## baddeleyite-type HfO₂, Y_{Hf}, defect charge -1, conc. 1E20 cm-3, temp. 300 K, relaxation-time approx., w/o free-carrier scattering
HSE06 (partly with r2SCAN force constants) + T-matrix and Boltzmann transport results
remark: the same calculation in r2SCAN missed its lab check on dopants that give free carriers; the defect's scattering is probably a little low; the host's anharmonic force constants fit less well than usual
phonon frequency at 50% thermal conductivity accumulation: 2.2 THz
MFP at the 50% point of the phonon thermal conductivity accumulation function: 43 nm